ScZr4N5 (#87), (110) surface plane, thickness t = 10.1 Å; DFT-HSE06; work function Φ 2.23 eV